First-principles data

Sb substituting for Si at the (114)[1-10] symmetric tilt grain boundary in C11b MoSi2, substituting on the most compressed Si site, one solute atom per 0.81 nm²; DFT (r2SCAN) (remark: not checked against measurements); E_seg relative to a substitutional site in bulk MoSi2 (negative if bound) 0.30 eV
Si substituting for Mo at the coincidence interface of tetragonal MoSi2(110) with TiN(001), interface area per antisite atom 1.06 nm², commensurate at 6:12 surface cells, 1.7° twist, TiN strains 2.7% / -3.8%; DFT (r2SCAN) (remark: not checked against measurements; an idealized interface, with no sites tried inside the TiN); E_seg,min (from a substitutional site in bulk MoSi2, negative if bound) -3.78 eV
S substituting for Mo at the coincidence interface of tetragonal MoSi2(110) with Ta-terminated WC-type TaN(0001), one solute atom per 0.71 nm², with TaN strained 2.8% and 2.5% to fit a 4:9 surface-cell match at 0.1° rotation; RPBE (remark: not checked against measurements; an idealized interface, with no sites tried inside the TaN; the solute relaxes over 1 Å off that site); E_seg,min (from a substitutional site in bulk MoSi2, negative if bound) -3.04 eV
S substituting for Mo at the coincidence interface of tetragonal MoSi2(110) with Ti(0001), substituting on the most open Mo site, one solute atom per 0.71 nm², matched at 4:9 surface cells, rotated by 0.1°, Ti strained by 2.8% and 2.5%; DFT (r2SCAN) (remark: not checked against measurements; an idealized interface, with no sites tried inside the Ti); E_seg relative to a substitutional site in bulk MoSi2 (negative if bound) -4.69 eV
S substituting for Si at the coincidence interface of tetragonal MoSi2(110) with Ru(0001), substituting on the most compressed Si site, one solute atom per 1.24 nm², matched at 7:19 surface cells, rotated by 4.2°, Ru strained by 1.6% and 1.3%; DFT (r2SCAN) (remark: not checked against measurements; an idealized interface, with no sites tried inside the Ru); E_seg relative to a substitutional site in bulk MoSi2 (negative if bound) -0.38 eV
Sb substituting for Si at the coincidence interface of tetragonal MoSi2(110) with Si-terminated 3C-SiC(111), solute in place of Si, 1.0 Å away from the interface plane, areal density one solute per 0.71 nm², 4:9 cell matching, rotation angle 0.1°, SiC in-plane strains of -2% and -2.3%; DFT (r2SCAN) (remark: not checked against measurements; an idealized interface, with no sites tried inside the SiC); E_seg relative to a substitutional site in bulk MoSi2 (negative if bound) -1.11 eV
Mo substituting for Si at the coincidence interface of tetragonal MoSi2(110) with two sheets of graphene, one antisite atom per 0.71 nm², matched at 4:13 surface cells, rotated by 13.9°, graphene strained by 2.1% and 1.8%; RPBE+D4 (remark: not checked against measurements; an idealized interface, with no sites tried inside the graphene; the antisite atom relaxes over 1 Å off that site); E_seg,min (from a substitutional site in bulk MoSi2, negative if bound) -3.30 eV